Computed values

| Formula | System | Theory | Remark | Result |
|---|---|---|---|---|
| an isolated pair of neutral Si and La atoms | lowest electronic state found, relative to the separate atoms | scalar-relativistic Hartree-Fock | not checked against measurements | interaction energy (2 Å apart) 2.112 eV; interaction energy (2.2 Å apart) 0.303 eV |
| isolated C⁰–Ti⁰ atom pair | lowest electronic state found, relative to the separate atoms | scalar-relativistic CCSD(T) | not checked against measurements | interaction energy (0.8 Å apart) 59.71 eV; interaction energy (0.9 Å apart) 32.68 eV; interaction energy (1 Å apart) 17.04 eV; interaction energy (1.1 Å apart) 7.882 eV; interaction energy (1.2 Å apart) 2.562 eV; interaction energy (1.3 Å apart) -0.555 eV |
| isolated Rb⁰–Pt⁰ atom pair | lowest electronic state found, relative to the separate atoms | scalar-relativistic MP2 | not checked against measurements; lacks spin-orbit coupling, which matters here | interaction energy (1.1 Å apart) 146.0 eV; interaction energy (1.2 Å apart) 91.47 eV; interaction energy (1.3 Å apart) 57.28 eV; interaction energy (1.4 Å apart) 35.46 eV; interaction energy (1.5 Å apart) 21.41 eV; interaction energy (1.6 Å apart) 12.39 eV |
| an isolated pair of neutral B and I atoms | lowest electronic state found, relative to the separate atoms | scalar-relativistic LDA | not checked against measurements | interaction energy (1.1 Å apart) 36.84 eV; interaction energy (1.2 Å apart) 22.64 eV; interaction energy (1.3 Å apart) 12.92 eV; interaction energy (1.4 Å apart) 6.388 eV; interaction energy (1.5 Å apart) 2.074 eV; interaction energy (1.6 Å apart) -0.722 eV |
| isolated Ne⁰–La⁰ atom pair | lowest electronic state found, relative to the separate atoms | scalar-relativistic LDA | not checked against measurements | interaction energy (1.8 Å apart) 3.418 eV; interaction energy (2 Å apart) 1.389 eV; interaction energy (2.2 Å apart) 0.533 eV; interaction energy (2.4 Å apart) 0.169 eV; interaction energy (2.6 Å apart) 0.045 eV; interaction energy (2.8 Å apart) 0.007 eV |
| an isolated pair of neutral Mn and Kr atoms | lowest electronic state found, relative to the separate atoms | scalar-relativistic MP2 | not checked against measurements | interaction energy (0.35 Å apart) 4191.2 eV; interaction energy (0.4 Å apart) 2855.6 eV; interaction energy (0.45 Å apart) 2018.3 eV; interaction energy (0.5 Å apart) 1477.7 eV; interaction energy (0.6 Å apart) 844.1 eV; interaction energy (0.7 Å apart) 502.9 eV |
| isolated Ti⁰–Hg⁰ atom pair | lowest electronic state found, relative to the separate atoms | scalar-relativistic LDA | not checked against measurements | interaction energy (0.3 Å apart) 9846.4 eV; interaction energy (0.35 Å apart) 6588.6 eV; interaction energy (0.4 Å apart) 4513.1 eV; interaction energy (0.45 Å apart) 3179.2 eV; interaction energy (0.5 Å apart) 2306.0 eV; interaction energy (0.6 Å apart) 1286.3 eV |
| isolated Cl⁰–Fe⁰ atom pair | lowest electronic state found, relative to the separate atoms | scalar-relativistic LDA | not checked against measurements | interaction energy (1.8 Å apart) -4.058 eV |
| isolated P⁰–Kr⁰ atom pair | lowest electronic state found, relative to the separate atoms | scalar-relativistic MP2 | not checked against measurements | interaction energy (0.2 Å apart) 10137.2 eV; interaction energy (0.25 Å apart) 6261.5 eV; interaction energy (0.3 Å apart) 4069.1 eV; interaction energy (0.35 Å apart) 2785.4 eV; interaction energy (0.4 Å apart) 1998.3 eV; interaction energy (0.45 Å apart) 1484.9 eV |
| isolated Mn⁰–Co⁰ atom pair | lowest electronic state found, relative to the separate atoms | scalar-relativistic ωB97M-V | not checked against measurements | interaction energy (1.2 Å apart) 21.12 eV; interaction energy (1.3 Å apart) 13.47 eV; interaction energy (1.4 Å apart) 8.658 eV; interaction energy (1.5 Å apart) 5.724 eV; interaction energy (1.6 Å apart) 4.025 eV; interaction energy (1.8 Å apart) 1.561 eV |
| isolated As⁰–Nb⁰ atom pair | lowest electronic state found, relative to the separate atoms | scalar-relativistic r2SCAN | not checked against measurements | interaction energy (2.2 Å apart) -3.209 eV |
| isolated C⁰–I⁰ atom pair | lowest electronic state found, relative to the separate atoms | scalar-relativistic Hartree-Fock | not checked against measurements | interaction energy (1.1 Å apart) 44.67 eV; interaction energy (1.2 Å apart) 28.19 eV; interaction energy (1.3 Å apart) 17.10 eV; interaction energy (1.4 Å apart) 9.909 eV; interaction energy (1.5 Å apart) 5.329 eV; interaction energy (1.6 Å apart) 2.470 eV |
| isolated Li⁰–W⁰ atom pair | lowest electronic state found, relative to the separate atoms | scalar-relativistic LDA | not checked against measurements; lacks spin-orbit coupling, which matters here | interaction energy (0.7 Å apart) 120.2 eV; interaction energy (0.8 Å apart) 73.22 eV; interaction energy (0.9 Å apart) 44.96 eV; interaction energy (1 Å apart) 27.65 eV; interaction energy (1.1 Å apart) 17.10 eV; interaction energy (1.2 Å apart) 10.73 eV |
| isolated Ag⁰–Bi⁰ atom pair | lowest electronic state found, relative to the separate atoms | scalar-relativistic LDA | not checked against measurements | interaction energy (0.9 Å apart) 518.9 eV; interaction energy (1 Å apart) 329.7 eV; interaction energy (1.1 Å apart) 213.4 eV |
| isolated Al⁰–Sc⁰ atom pair | lowest electronic state found, relative to the separate atoms | scalar-relativistic MP2 | not checked against measurements | interaction energy (0.45 Å apart) 858.4 eV; interaction energy (0.5 Å apart) 633.3 eV; interaction energy (0.6 Å apart) 372.5 eV; interaction energy (0.7 Å apart) 239.8 eV; interaction energy (0.8 Å apart) 164.7 eV; interaction energy (0.9 Å apart) 113.5 eV |
| an isolated pair of neutral P and Ba atoms | lowest electronic state found, relative to the separate atoms | scalar-relativistic ωB97M-V | not checked against measurements | interaction energy (1.2 Å apart) 76.44 eV; interaction energy (1.3 Å apart) 51.57 eV; interaction energy (1.4 Å apart) 34.05 eV; interaction energy (1.5 Å apart) 22.20 eV; interaction energy (1.6 Å apart) 14.25 eV; interaction energy (1.8 Å apart) 5.213 eV |
| isolated Si⁰–Cd⁰ atom pair | lowest electronic state found, relative to the separate atoms | scalar-relativistic r2SCAN | not checked against measurements | interaction energy (1.8 Å apart) 2.980 eV; interaction energy (2 Å apart) 0.523 eV; interaction energy (2.2 Å apart) -0.544 eV; interaction energy (2.4 Å apart) -0.910 eV |
| isolated Ca⁰–Cs⁰ atom pair | lowest electronic state found, relative to the separate atoms | scalar-relativistic Hartree-Fock | not checked against measurements | interaction energy (1.2 Å apart) 101.8 eV; interaction energy (1.3 Å apart) 74.52 eV; interaction energy (1.4 Å apart) 55.27 eV; interaction energy (1.5 Å apart) 41.36 eV; interaction energy (1.6 Å apart) 31.01 eV; interaction energy (1.8 Å apart) 17.90 eV |
| an isolated pair of neutral Rb and Mo atoms | lowest electronic state found, relative to the separate atoms | scalar-relativistic r2SCAN | not checked against measurements; the basis may hold a barely bound electron too tightly | interaction energy (0.35 Å apart) 6435.6 eV |
| an isolated pair of neutral B and Rh atoms | lowest electronic state found, relative to the separate atoms | scalar-relativistic LDA | not checked against measurements | interaction energy (0.125 Å apart) 10297.7 eV; interaction energy (0.15 Å apart) 7455.0 eV; interaction energy (0.2 Å apart) 4392.6 eV; interaction energy (0.25 Å apart) 2813.5 eV; interaction energy (0.3 Å apart) 1855.2 eV; interaction energy (0.35 Å apart) 1258.8 eV |
| isolated He⁰–As⁰ atom pair | lowest electronic state found, relative to the separate atoms | scalar-relativistic ωB97M-V | not checked against measurements | interaction energy (2.2 Å apart) 0.544 eV; interaction energy (2.4 Å apart) 0.294 eV; interaction energy (2.6 Å apart) 0.157 eV; interaction energy (2.8 Å apart) 0.083 eV; interaction energy (3 Å apart) 0.043 eV |
| isolated Cd⁰–Ba⁰ atom pair | lowest electronic state found, relative to the separate atoms | scalar-relativistic PBE0 | not checked against measurements | interaction energy (2.4 Å apart) 2.564 eV; interaction energy (2.6 Å apart) 1.481 eV; interaction energy (2.8 Å apart) 0.841 eV; interaction energy (3 Å apart) 0.516 eV; interaction energy (3.25 Å apart) 0.216 eV; interaction energy (3.5 Å apart) 0.013 eV |
| isolated He⁰–Cr⁰ atom pair | lowest electronic state found, relative to the separate atoms | scalar-relativistic r2SCAN | not checked against measurements | interaction energy (0.05 Å apart) 9666.4 eV; interaction energy (0.07 Å apart) 6129.7 eV; interaction energy (0.1 Å apart) 3634.6 eV; interaction energy (0.125 Å apart) 2567.8 eV; interaction energy (0.15 Å apart) 1909.8 eV; interaction energy (0.2 Å apart) 1155.2 eV |
| an isolated pair of neutral Li and Na atoms | lowest electronic state found, relative to the separate atoms | scalar-relativistic PBE0 | not checked against measurements | interaction energy (2 Å apart) 0.216 eV; interaction energy (2.2 Å apart) -0.224 eV; interaction energy (2.4 Å apart) -0.506 eV |
| an isolated pair of neutral Mg and Xe atoms | lowest electronic state found, relative to the separate atoms | scalar-relativistic Hartree-Fock | not checked against measurements | interaction energy (0.2 Å apart) 11296.4 eV; interaction energy (0.25 Å apart) 6980.4 eV; interaction energy (0.3 Å apart) 4658.1 eV; interaction energy (0.35 Å apart) 3246.0 eV; interaction energy (0.4 Å apart) 2298.5 eV; interaction energy (0.45 Å apart) 1667.6 eV |
| isolated Br⁰–Tc⁰ atom pair | lowest electronic state found, relative to the separate atoms | scalar-relativistic ωB97M-V | not checked against measurements | interaction energy (2.2 Å apart) -3.018 eV |
| isolated P⁰–In⁰ atom pair | lowest electronic state found, relative to the separate atoms | scalar-relativistic r2SCAN | not checked against measurements | interaction energy (1.2 Å apart) 46.79 eV; interaction energy (1.3 Å apart) 30.77 eV; interaction energy (1.4 Å apart) 20.04 eV; interaction energy (1.5 Å apart) 12.72 eV; interaction energy (1.6 Å apart) 7.719 eV; interaction energy (1.8 Å apart) 2.090 eV |
| an isolated pair of neutral Co and Cd atoms | lowest electronic state found, relative to the separate atoms | scalar-relativistic PBE0 | not checked against measurements | interaction energy (2.2 Å apart) 0.282 eV; interaction energy (2.4 Å apart) -0.183 eV |
| isolated Mg⁰–Sb⁰ atom pair | lowest electronic state found, relative to the separate atoms | scalar-relativistic CCSD(T) | not checked against measurements | interaction energy (0.6 Å apart) 680.2 eV; interaction energy (0.7 Å apart) 424.6 eV; interaction energy (0.8 Å apart) 268.3 eV; interaction energy (0.9 Å apart) 167.2 eV; interaction energy (1 Å apart) 106.0 eV; interaction energy (1.1 Å apart) 69.20 eV |
| an isolated pair of neutral N and Sr atoms | lowest electronic state found, relative to the separate atoms | scalar-relativistic r2SCAN | not checked against measurements | interaction energy (1 Å apart) 41.72 eV; interaction energy (1.1 Å apart) 24.41 eV; interaction energy (1.2 Å apart) 14.15 eV; interaction energy (1.3 Å apart) 7.994 eV; interaction energy (1.4 Å apart) 4.198 eV; interaction energy (1.5 Å apart) 1.764 eV |
| isolated Mo⁰–Tl⁰ atom pair | lowest electronic state found, relative to the separate atoms | scalar-relativistic Hartree-Fock | not checked against measurements | interaction energy (0.9 Å apart) 457.0 eV; interaction energy (1 Å apart) 288.3 eV |
| isolated B⁰–Y⁰ atom pair | lowest electronic state found, relative to the separate atoms | scalar-relativistic CCSD(T) | not checked against measurements | interaction energy (0.125 Å apart) 9166.9 eV; interaction energy (0.15 Å apart) 6615.7 eV; interaction energy (0.2 Å apart) 3839.1 eV; interaction energy (0.25 Å apart) 2487.9 eV; interaction energy (0.3 Å apart) 1706.1 eV; interaction energy (0.35 Å apart) 1185.4 eV |